DFT results

According to PET-OMat-S (machine-learned potential), RuPtAl2 (P4/mmm) has a volume per atom of 13.9 Å³/atom.
At the HISS level, CrGa3 (I4/mmm) (remark: not the ground state) shows a mean density of states in a window of roughly ±0.2 eV centred on E_F of 0.324 states/eV per atom, a spin polarization P close to the Fermi level of -0.71 % and a maximum local spin moment of 4.045 μ_B.
According to r2SCAN, ZrHg2Sb (I-4m2, no. 119) (biaxially strained by -1.6% in the (001) plane) has a volume per atom of 22.1 Å³/atom.
According to vdW-DF-cx, Si2H6Cl5SeTa (Cmc2_1, no. 36) (remark: doubtful: it includes the strain energy of another functional's geometry) has an E_f of -0.68 eV atom⁻¹.
At the r2SCAN level, Cu2Au6In (Immm) shows a mean density of states in a window of roughly ±0.2 eV centred on E_F of 0.285 states/eV per atom.
At the HSE06 level, HfN (P63/mmc) (remark: doubtful) shows an avg. Fermi velocity v_F of 8.090 10⁵ m/s.
At the HSE06+D3 level, C10H6Cl2N2S2 (P-1) (at 1 GPa) shows a longest center-to-vertex distance in the N coordination polyhedron of 1.374 Å and a relative change in volume ΔV/V_0 of -7.569 %.
According to r2SCAN, Mn3AuN (P-4m2, no. 115) (under biaxial strain of +3% in the (110) plane, other dimensions fixed) has a reflectance (589 nm) of 48.13 %, a refractive index n (λ = 589 nm) of 2.383, an imaginary refractive index (589 nm) of 2.633, a refractive index n (λ = 193 nm) of 1.594 and an imaginary refractive index (193 nm) of 1.901.